HfSiO4 glass, reaction Si-O + NH3 → Si-NH2 + H-O of one molecule with one Si-O bond, at the TS of one bond taken as typical, 1.59 Å long, attacked Si 4-fold coordinated by O, leaving O attached to 1 Si and 1 Hf at 157° from the bond; r²SCAN+rVV10 (remark: a learned potential made the glass; the attacked bond doesn't fully break; a higher saddle may lie on the way); magnitude of the imaginary frequency with all other glass atoms fixed 433 cm⁻¹; interatomic distance from the attacked Si center to the leaving-group O 1.72 angstrom; d(Si–N) between the attacked atom and the N from the molecule 1.95 angstrom; distance between the attacking molecule's nitrogen and the transferring hydrogen 1.51 angstrom; distance between the leaving O and the transferred H 1.09 angstrom
La2Si2O7 glass, reaction La-O + H2S → La-SH + H-O of one molecule with one La-O bond, at one 2.64 Å bond picked for a low transition state and for a low product, with the attacked La bonded to 9 O, and the leaving O to 3 La at angles of 95° and 138° to the bond, at the transition state; r²SCAN+rVV10 (remark: a learned potential made the glass; other bonds change too; the attacked bond doesn't fully break); magnitude of the imaginary frequency with all other glass atoms fixed 99 cm⁻¹; interatomic distance from the attacked La center to the leaving-group O 2.86 angstrom; d(La–S) between the attacked atom and the S from the molecule 3.55 angstrom; distance between the attacking molecule's sulfur and the transferring hydrogen 1.35 angstrom; distance between the leaving O and the transferred H 2.17 angstrom
H-free amorphous silicon oxycarbide with 9 at.% C (Si42C10O64 model), reaction Si-O + CH3OH → Si-OCH3 + H-O of one molecule with one Si-O bond, TS for attack on Si with 4 O ligands, at one bond of length 1.67 Å selected for a low transition state, leaving O attached to 2 Si at 133° relative to the bond; r²SCAN+rVV10 (remark: the glass is a bond-switching model); magnitude of the imaginary frequency with all other glass atoms fixed 496 cm⁻¹; interatomic distance from the attacked Si center to the leaving-group O 2.07 angstrom; d(Si–O) between the attacked atom and the O from the molecule 1.75 angstrom; distance between the attacking molecule's oxygen and the transferring hydrogen 1.08 angstrom; distance between the leaving O and the transferred H 1.39 angstrom
HfO2 glass, reaction Hf-O + H2S → Hf-SH + H-O of one molecule with one Hf-O bond, in the transition state of attack at Hf bonded to 7 O, leaving O bonded to 3 Hf at 103° and 141° to the reacting bond, a single 2.12 Å bond selected for low TS energy; r²SCAN+rVV10 (remark: a learned potential made the glass; other bonds change too; the attacked bond doesn't fully break; a higher saddle may lie on the way); magnitude of the imaginary frequency with all other glass atoms fixed 342 cm⁻¹; interatomic distance from the attacked Hf center to the leaving-group O 2.30 angstrom; d(Hf–S) between the attacked atom and the S from the molecule 2.82 angstrom; distance between the attacking molecule's sulfur and the transferring hydrogen 1.58 angstrom; distance between the leaving O and the transferred H 1.25 angstrom